First-principles data

1. CdCN2 in R-3m, (10-14) surface: band alignment in G0W0 (on r²SCAN's bands) G₀W₀ ionisation potential (IP) 6.72 eV, G0W0 electron affinity 2.50 eV
2. (10-1) In<sub>2</sub>Pd<sub>2</sub>Y surface in P2<sub>1</sub>/m, No. 11: DFT-r2SCAN work function Φ 4.32 eV
3. Mg6Ni in Cmcm, (221) surface, no spin: DFT-r2SCAN E<sub>surf</sub> 0.90 J/m²
4. AlCaSiH in P3m1, No. 156: DFT-r2SCAN net magnetic moment μ 0.00 μB per atom
5. Bi<sub>5</sub>InZn<sub>2</sub> in Cm, No. 8: r²SCAN+rVV10 formation energy from the elements 0.10 eV/atom
6. (11-20) TiMnO<sub>3</sub>-II surface: HSE06, as a correction to r²SCAN+U+rVV10 ionisation energy calculated with HSE06 6.25 eV, depth of the HSE06 conduction band edge below the vacuum level at the most stable surface 2.97 eV
7. CrTiN2 in R-3m: r²SCAN+rVV10 bulk modulus K 286 GPa
8. Sc2TiN in Immm: DFT-r2SCAN elongation of the equilibrium crystal shape 1.01, degree of flatness of the equilibrium particle shape 1.361, fraction of the Wulff shape covered by the predominant {hkl} family 32 %, Wulff-averaged surface energy 1.58 J/m², formation energy ΔE<sub>f</sub> for a 5 nm crystallite -0.811 eV/atom, Wadell sphericity of the Wulff polyhedron 0.89
9. VTi<sub>2</sub>C<sub>3</sub> in Immm, No. 71, neutral vacancy on the C sublattice (v<sub>C</sub>): DFT-r2SCAN vacancy-induced change in total magnetic moment 0.00 μB
10. Cu2InAlTe2Se2 in C2: r²SCAN+rVV10 ρ<sub>calc</sub> 5.55 g/cm³, formation energy with respect to competing phases 59 meV atom⁻¹, cohesive energy per atom 3.61 eV/atom
11. Y4AlSe2 in I4/mmm: DFT-r2SCAN ρ<sub>calc</sub> 4.92 g/cm³, formation energy with respect to competing phases 98 meV atom⁻¹, cohesive energy per atom 4.81 eV/atom, density of states at the Fermi level 0.23 per eV per atom
12. (001) TaSiAs surface in P4/nmm, No. 129: RPBE (remark: on (001), O next to Ta, H to As) dissociative adsorption barrier of gas-phase H<sub>2</sub>O (RPBE) 1.13 eV, E<sub>TS</sub> for H<sub>2</sub>O dissociation in RPBE 1.13 eV, final-state energy E<sub>FS</sub> for H<sub>2</sub>O dissociation (adjacent fragments, RPBE) 0.84 eV
13. orthorhombic SnAg<sub>3</sub>, Cl in an interstitial position (Cl<sub>i</sub>): DFT-r2SCAN binding energy of an extra chlorine atom to the host lattice -1.23 eV, excess volume of the cell with one added Cl atom over the pristine cell 40.0 Å3, Cl-induced change in net cell magnetic moment (one atom added) 0.00 μB
14. Al<sub>2</sub>PbO<sub>5</sub> in Cmcm, No. 63: DFT-r2SCAN ρ<sub>calc</sub> 6.11 g/cm³, formation energy with respect to competing phases 121 meV atom⁻¹, cohesive energy per atom 5.33 eV/atom
15. ScMg2Ni in Cmcm: DFT-r2SCAN formation energy from the elements -0.17 eV/atom
16. (010) GaZnAgSe<sub>3</sub> surface in Cm, No. 8: DFT-r2SCAN IP 5.82 eV